{"compound": "amorphous InGaZnO4 of low density (4.75 g/cm³)", "system": "Ga atom (bonded to 4 O; 3.88 Å from the defect) at an O vacancy (charge 0; the missing O was bonded to 2 In and 1 Ga; nearest metals Ga at 1.4 Å, In at 1.7 Å, In at 2.3 Å, Ga at 3.3 Å and Zn at 3.8 Å)", "method": "LAK on r²SCAN geometries", "remark": "such values missed their lab check; a learned potential made the glass; the sign means little, as η is near 1", "⁷¹Ga quadrupolar coupling constant C_Q [MHz]": 22.3}
{"compound": "Ga₂O₃ in the amorphous phase", "system": "Ga atom (with a share of the trapped electrons; neighbours O at 1.90, 1.94, 2.07 and 2.34 Å; nearest metal Ga at 2.46 Å; 1.66 Å from the defect) at an O vacancy (charge 0; the missing O was bonded to 3 Ga; nearest metals Ga at 1.1 Å, Ga at 1.7 Å, Ga at 2.6 Å, Ga at 3.1 Å and Ga at 3.5 Å)", "method": "LAK on r²SCAN geometries", "remark": "such values missed their lab check; a learned potential made the glass", "⁷¹Ga quadrupolar coupling constant C_Q [MHz]": -27.3, "EFG asymmetry parameter η": 0.54}